DFT results

formula, space group, case, theory, remark, result
amorphous InGaZnO4, -, "reaction Ga-O + H2 → Ga-H + H-O of one molecule with one Ga-O bond, at one 2.01 Å bond picked as typical, with the attacked Ga bonded to 5 O, and the leaving O to 2 Ga and 2 Zn at angles of 89°, 106° and 126° to the bond", transition-state theory on r2SCAN+rVV10, not checked against measurements; a learned potential made the glass; other bonds change too; may be several orders of magnitude too high; the search is unsure in glasses with a metal; reducing the cations instead may be far more favourable; no tunnelling or back reaction, "log10 of the rate constant in s⁻¹ (once the molecule is beside the bond, 25 °C) 9.4; log10 of the rate per bond in s⁻¹ (in equilibrium with the gas at 1 bar, 25 °C) -29.6"
quartz (O₂Si), "P3₂21, trigonal", "fluorine–fluorine defect pair (Fᵢ–Fᵢ), charge -1, spin 1/2, about C1 symmetry, nucleus: F with 1 Si at 1.70 Å, part of the defect, 2.46 Å from the atom with the most spin", PBEsol on HSE06 geometries, "this charge is never the stable one; HSE06, which gave the structure, may spread the hole too far; in a test radical the isotropic part was over 25% off the all-electron value", isotropic ¹⁹F hyperfine coupling a -13.8 MHz; axial ¹⁹F hyperfine coupling b (A∥ = a + 2b) 24.4 MHz
Si(001)-(2×1) surface covered with adsorbed chlorine, -, "band of the Ge-Cl stretch of Cl bonded to Ge (one mode per cell) at the reacting site before the step GeH4(g) + Cl* → GeH3* + HCl(g) (at a surface Ge atom next to Si), 2.4 nm² supercell", GGA-PBEsol, not checked against measurements, "infrared intensity (per cell, field normal to the surface) 7.7 km/mol"
isolated slab with 6 metal-atom layers built from bulk antipolar Pbca HfO₂ in the (100) orientation, -, "indexed with a = 10.0 Å, b = 5.2 Å, c = 5.0 Å, clean slab biaxially strained by +3%", one-shot HSE06 on r2SCAN+rVV10 orbitals and geometries, not checked against measurements, energy of the equally strained crystal that it was cut from relative to the bulk monoclinic (P21/c) phase without strain 138.2 meV per cation